Calculated properties

HSE06 predicts that layered LiRhO2 (space group R-3m) has an ion-clamped dielectric constant of 5.41, a refractive index of 2.33, a refractive index anisotropy (Δn) of 0.603, a reflectivity below the band gap of 0.159 and a high-frequency polarizability α$_∞$ of 5.34 Å³ per formula unit.
r2SCAN predicts that PbFCl-type PrOCl (600 K) has a lattice thermal conductivity (κ$_l$) along [100] of 3.7 W/m-K, a lattice thermal conductivity along [010] of 3.7 W/m-K and a κ$_{ph}$ ∥ c of 1.1 W/m-K.
r2SCAN gives Ba3CuPtO6 (space group C2/c) (at 300 K) a phonon frequency below which 50% of the heat is carried of 53 1/cm and a phonon frequency below which 90% of the heat is carried of 154 1/cm.
r2SCAN predicts that La3SbO3 (space group C2/m) has an rms atomic displacement of lanthanum per Cartesian direction at 298 K of 0.083 Å, an rms atomic displacement of antimony per Cartesian direction at 298 K of 0.092 Å and an rms atomic displacement of oxygen per Cartesian direction at 298 K of 0.098 Å.
r2SCAN gives Ba4SnS5 (space group I4) (remark: signs depend on the cell's orientation) a second harmonic generation (SHG) coefficient d$_{33}$ of 6.49 pm/V and a second harmonic generation (SHG) coefficient d$_{31}$ of 3.67 pm/V.
r²SCAN+rVV10 and HSE06 gives CuTa$_2$F$_{12}$ (space group P$\bar{1}$) an ion-clamped dielectric constant of 2.27, an ε$_0$ − ε$_∞$ of 3.29, a refractive index of 1.51, a refractive index anisotropy (Δn) of 0.022, a reflectivity below the band gap of 0.041 and a high-frequency polarizability α$_∞$ of 13.9 Å³ per formula unit.
r²SCAN+SOC gives ordered Cd$_{0.8}$Zn$_{0.2}$S (space group R3m) an a-axis electrical conductivity per relaxation time σ/τ of the undoped material at 900 K of 0.00030 ×10¹⁸ per Ω m s and a conductivity-to-relaxation-time ratio (undoped, c direction, 900 K) of 0.00028 ×10¹⁸ per Ω m s.
r²SCAN+rVV10 gives Ho$_6$RhBi$_2$ (space group P$\bar{6}$2m) a phonon contribution to the Helmholtz free energy (T = 50 K) of 15 meV atom⁻¹, a phonon contribution to the Helmholtz free energy (T = 100 K) of 6 meV atom⁻¹, a phonon contribution to the Helmholtz free energy (T = 200 K) of -26 meV atom⁻¹, a phonon contribution to the Helmholtz free energy (T = 298 K) of -71 meV atom⁻¹, a phonon contribution to the Helmholtz free energy (T = 600 K) of -252 meV atom⁻¹ and a phonon contribution to the Helmholtz free energy (T = 1000 K) of -552 meV atom⁻¹.